First-principles data

Crystal; System; Theory; Remark; Result
a-InGaZnO (In:Ga:Zn = 3:1:1); Zn atom (bonded to 4 O at 1.84 to 2.17 Å), defect-free quenched configuration #5; r2SCAN; "such values missed their lab check; a learned potential made the glass"; "quadrupole coupling C_Q of ⁶⁷Zn -32.1 MHz; field-gradient asymmetry η 0.32"
amorphous In-Ga-Zn oxide (In:Ga:Zn = 1:2:1); "Zn atom (bonded to 4 O; 3.73 Å from the defect) at an O vacancy (charge +2; the missing O was bonded to 2 Ga and 2 Zn; nearest metals Ga at 2.1 Å, Zn at 2.2 Å, Zn at 2.5 Å, Ga at 2.6 Å and Ga at 3.4 Å)"; LAK on r2SCAN geometries; "such values missed their lab check; a learned potential made the glass"; quadrupole coupling C_Q of ⁶⁷Zn -16.6 MHz
amorphous In-Zn-O with In:Zn = 1:3; "Zn atom (bonded to 4 O; 3.92 Å from the defect) at an O vacancy with one H 2.1 Å away (charge -1; as H on metal; the missing O was bonded to 2 In and 2 Zn; the metals nearest to the vacant site are Zn at 1.7 Å, In at 2.0 Å, Zn at 2.3 Å, In at 2.6 Å and Zn at 2.6 Å)"; r2SCAN; "such values missed their lab check; a learned potential made the glass; it may ionize in a larger cell; metals trap two of the electrons, and in HSE06 such forms are almost never as stable as charge +1"; "quadrupole coupling C_Q of ⁶⁷Zn -28.3 MHz; field-gradient asymmetry η 0.53"
amorphous Ga-Zn-O with Ga:Zn = 1:1; "Zn atom (bonded to 4 O; 3.36 Å from the defect) at an O vacancy (charge +2; the missing O was bonded to 3 Ga; nearest metals Ga at 1.8 Å, Ga at 1.8 Å, Ga at 2.3 Å, Zn at 3.3 Å and Zn at 3.4 Å)"; HSE06 on r2SCAN geometries; "such values missed their lab check; a learned potential made the glass; includes a lasting rearrangement of the glass"; quadrupole coupling C_Q of ⁶⁷Zn 21.7 MHz
amorphous In-Zn oxide (In:Zn = 1:2); "Zn atom (bonded to 4 O; 3.54 Å from the defect) at interstitial H (charge +1; as a hydroxyl; nearest metals Zn at 2.4 Å, Zn at 2.4 Å, Zn at 2.5 Å, Zn at 2.6 Å and In at 2.8 Å)"; LAK on r2SCAN geometries; "such values missed their lab check; a learned potential made the glass"; quadrupole coupling C_Q of ⁶⁷Zn 25.6 MHz
amorphous In-Zn oxide (In:Zn = 1:5); Zn atom (bonded to 4 O at 1.95 to 2.03 Å), defect-free, quenched sample 5; r2SCAN; "such values missed their lab check; a learned potential made the glass"; "quadrupole coupling C_Q of ⁶⁷Zn 18.7 MHz; field-gradient asymmetry η 0.76"
amorphous In-Zn oxide (In:Zn = 5:1); "Zn atom (bonded to 5 O; to 4 O without the defect; 3.92 Å from the defect) at an O vacancy (charge +2; the missing O was bonded to 4 In; nearest metals In at 2.0 Å, In at 2.5 Å, In at 2.9 Å, In at 3.0 Å and Zn at 3.2 Å)"; HSE06 on r2SCAN geometries; "such values missed their lab check; a learned potential made the glass; includes a lasting rearrangement of the glass"; quadrupole coupling C_Q of ⁶⁷Zn -15.4 MHz
amorphous In-Ga-Zn oxide (In:Ga:Zn = 2:1:2); "Zn atom (bonded to 4 O; 3.68 Å from the defect) at an O vacancy holding one H (charge +1; as H on metal; the missing O was bonded to 3 In and 1 Zn; nearest metals In at 1.8 Å, Zn at 2.0 Å, In at 2.2 Å, Ga at 3.5 Å and Zn at 3.7 Å)"; HSE06 on r2SCAN geometries; "such values missed their lab check; a learned potential made the glass; includes a lasting rearrangement of the glass"; quadrupole coupling C_Q of ⁶⁷Zn -16.4 MHz
amorphous InGaZnO4 (a-InGaZnO4); "Zn atom (neighbours O at 1.92, 1.98 and 2.14 Å; H at 1.64 Å; nearest metal Zn at 2.72 Å; 1.64 Å from the defect) at an O vacancy with one H 4.2 Å away (charge -1; as H on metal; the missing O was bonded to 2 In, 1 Ga and 1 Zn; the metals nearest to the vacant site are In at 1.6 Å, In at 2.0 Å, Zn at 2.2 Å, Ga at 3.3 Å and Ga at 3.4 Å)"; LAK on r2SCAN geometries; "such values missed their lab check; a learned potential made the glass; metals trap two of the electrons, and in HSE06 such forms are almost never as stable as charge +1; the sign means little, as η is near 1"; "quadrupole coupling C_Q of ⁶⁷Zn 23.2 MHz; field-gradient asymmetry η 0.93"
amorphous Ga-Zn-O with Ga:Zn = 2:1; Zn atom (bonded to 4 O at 1.95 to 2.03 Å), defect-free quenched configuration #5; HSE06 on r2SCAN geometries; "such values missed their lab check; a learned potential made the glass"; quadrupole coupling C_Q of ⁶⁷Zn 27.8 MHz
amorphous Ga-Zn-O with Ga:Zn = 1:2; "Zn atom (bonded to 4 O; 3.20 Å from the defect) at interstitial H (charge -1; as a hydroxyl; nearest metals Ga at 2.4 Å, Ga at 2.6 Å, Zn at 2.6 Å, Zn at 2.8 Å and Zn at 3.0 Å)"; r2SCAN; "such values missed their lab check; a learned potential made the glass; metals trap two of the electrons, and in HSE06 such forms are almost never as stable as charge +1; the sign means little, as η is near 1"; "quadrupole coupling C_Q of ⁶⁷Zn 16.3 MHz; field-gradient asymmetry η 0.95"
amorphous In-Ga-Zn oxide (In:Ga:Zn = 2:3:1); "Zn atom (neighbours O at 1.94, 1.99, 2.02 and 2.08 Å; nearest metal Ga at 3.08 Å; 3.8 Å from the defect) at an O vacancy (charge +2; the missing O was bonded to 1 In, 2 Ga and 1 Zn; nearest metals In at 2.0 Å, Ga at 2.0 Å, Zn at 2.2 Å, Ga at 2.4 Å and Ga at 3.4 Å)"; LAK on r2SCAN geometries; "such values missed their lab check; a learned potential made the glass; includes a lasting rearrangement of the glass"; "quadrupole coupling C_Q of ⁶⁷Zn 22.5 MHz; field-gradient asymmetry η 0.60"
amorphous Ga-Zn oxide (Ga:Zn = 1:5); Zn atom (bonded to 4 O at 1.96 to 1.99 Å), defect-free, quenched sample 3; r2SCAN; "such values missed their lab check; a learned potential made the glass"; "quadrupole coupling C_Q of ⁶⁷Zn 30.8 MHz; field-gradient asymmetry η 0.16"
amorphous In-Ga-Zn oxide (In:Ga:Zn = 1:1:4); "Zn atom (bonded to 3 O; to 4 O without the defect; 1.58 Å from the defect) at an O vacancy (charge 0; the missing O was bonded to 1 In and 3 Zn; nearest metals Zn at 1.5 Å, Zn at 1.6 Å, Zn at 1.6 Å, In at 2.4 Å and Zn at 3.6 Å)"; LAK on r2SCAN geometries; "such values missed their lab check; a learned potential made the glass"; quadrupole coupling C_Q of ⁶⁷Zn -16.9 MHz
a-InGaZnO (In:Ga:Zn = 1:3:6); "Zn atom (bonded to 4 O; 3.59 Å from the defect) at interstitial H (charge -1; as a hydroxyl; nearest metals Zn at 2.4 Å, Ga at 2.4 Å, Ga at 2.6 Å, Ga at 2.8 Å and Zn at 3.1 Å)"; r2SCAN; "such values missed their lab check; a learned potential made the glass; metals trap two of the electrons, and in HSE06 such forms are almost never as stable as charge +1"; "quadrupole coupling C_Q of ⁶⁷Zn -17.8 MHz; field-gradient asymmetry η 0.72"
a-InGaZnO (In:Ga:Zn = 5:1:6); "Zn atom (with a share of the trapped electrons; neighbours O at 1.98, 2.00 and 2.00 Å; nearest metal Zn at 2.58 Å; 1.64 Å from the defect) at an O vacancy (charge 0; the missing O was bonded to 4 Zn; nearest metals Zn at 1.6 Å, Zn at 1.6 Å, Zn at 1.7 Å, Zn at 2.1 Å and Ga at 3.5 Å)"; r2SCAN; "such values missed their lab check; a learned potential made the glass; the sign means little, as η is near 1"; "quadrupole coupling C_Q of ⁶⁷Zn -12.6 MHz; field-gradient asymmetry η 0.92"
a-InGaZnO (In:Ga:Zn = 2:1:3); "Zn atom (bonded to 5 O; to 4 O without the defect; 2.56 Å from the defect) at interstitial H (charge -1; as a hydroxyl; nearest metals Ga at 2.3 Å, Zn at 2.6 Å, Ga at 2.6 Å, In at 2.8 Å and In at 2.8 Å)"; HSE06 on r2SCAN geometries; "such values missed their lab check; a learned potential made the glass; metals trap two of the electrons, and in HSE06 such forms are almost never as stable as charge +1; includes a lasting rearrangement of the glass"; quadrupole coupling C_Q of ⁶⁷Zn 15.8 MHz
a-InGaZnO (In:Ga:Zn = 3:2:1); "Zn atom (bonded to 4 O; 3.28 Å from the defect) at interstitial H (charge -1; as H on metal; nearest metals Zn at 1.8 Å, In at 1.8 Å, In at 2.7 Å, Zn at 3.3 Å and Zn at 3.3 Å)"; LAK on r2SCAN geometries; "such values missed their lab check; a learned potential made the glass; usually not the lowest form at this charge"; quadrupole coupling C_Q of ⁶⁷Zn -9.6 MHz
a-InGaZnO (In:Ga:Zn = 10:1:1); "Zn atom (bonded to 3 O; to 4 O without the defect; 2.74 Å from the defect) at an O vacancy holding one H (charge +1; as H on metal; the missing O was bonded to 3 In and 1 Zn; nearest metals In at 2.2 Å, In at 2.3 Å, Zn at 2.7 Å, In at 2.7 Å and Zn at 3.6 Å)"; r2SCAN; "such values missed their lab check; a learned potential made the glass"; "quadrupole coupling C_Q of ⁶⁷Zn 48.3 MHz; field-gradient asymmetry η 0.24"
amorphous In-Ga-Zn oxide (In:Ga:Zn = 1:1:2); "Zn atom (bonded to 4 O; 3.95 Å from the defect) at an O vacancy holding one H (charge +1; as H on metal; the missing O was bonded to 1 In, 1 Ga and 2 Zn; nearest metals Ga at 1.8 Å, Zn at 2.2 Å, In at 2.5 Å, Zn at 2.9 Å and Ga at 3.2 Å)"; LAK on r2SCAN geometries; "such values missed their lab check; a learned potential made the glass"; quadrupole coupling C_Q of ⁶⁷Zn 27.6 MHz
amorphous Ga-Zn-O with Ga:Zn = 5:1; Zn atom (bonded to 4 O at 1.86 to 2.35 Å), defect-free quenched configuration #7; HSE06 on r2SCAN geometries; "such values missed their lab check; a learned potential made the glass"; quadrupole coupling C_Q of ⁶⁷Zn 45.3 MHz
amorphous In-Zn-O with In:Zn = 1:1; "Zn atom (bonded to 4 O; to 5 O without the defect; 2.08 Å from the defect) at an O vacancy (charge +2; the missing O was bonded to 2 In and 2 Zn; nearest metals Zn at 2.1 Å, Zn at 2.2 Å, In at 2.3 Å, In at 2.8 Å and In at 3.3 Å)"; HSE06 on r2SCAN geometries; "such values missed their lab check; a learned potential made the glass"; quadrupole coupling C_Q of ⁶⁷Zn 10.8 MHz
amorphous In-Ga-Zn oxide (In:Ga:Zn = 5:1:3); Zn atom (bonded to 4 O at 1.94 to 2.21 Å), defect-free, quenched sample 6; HSE06 on r2SCAN geometries; "such values missed their lab check; a learned potential made the glass; the sign means little, as η is near 1"; quadrupole coupling C_Q of ⁶⁷Zn 26.9 MHz
a-InGaZnO (In:Ga:Zn = 2:1:1); "Zn atom (with a share of the trapped electrons; neighbours O at 1.88, 2.04 and 2.27 Å; nearest metal In at 2.80 Å; 1.6 Å from the defect) at an O vacancy with one H 2.6 Å away (charge -1; as H on metal; the missing O was bonded to 2 In and 2 Zn; the metals nearest to the vacant site are Zn at 1.6 Å, In at 1.9 Å, In at 2.1 Å, Zn at 2.5 Å and Zn at 3.5 Å)"; r2SCAN; "such values missed their lab check; a learned potential made the glass; metals trap two of the electrons, and in HSE06 such forms are almost never as stable as charge +1; the sign means little, as η is near 1"; "quadrupole coupling C_Q of ⁶⁷Zn 25.9 MHz; field-gradient asymmetry η 0.95"